Crystal & Space group & Theory & Result \\
\hline
Pt2MnSe6 & P-31m, no. 162 & r2SCAN & spin-spiral energy gain over the lowest collinear state 1.2 meV per magnetic atom; twist rate of the spin spiral 387 ° per nm; spin-spiral period length 2π/q 9 angstrom; angular deviation δθ from collinearity for the nearest twisted spin pair in the magnetic spiral 48 ° \\
D03 Co3Fe & - & r2SCAN & atomic volume 11.2 A^3/atom \\
Hf3Lu4O12 & P-1, no. 2 & Slack's formula on r2SCAN's elastic constants & lattice thermal conductivity at room temperature from the Slack model 3.4 W/(m K) \\
YLaTe3 & Cmcm, no. 63 & r2SCAN & ρ 5.93 g/cm^3; energy relative to competing phases 8 meV/atom; energy of cohesion 4.76 eV/atom \\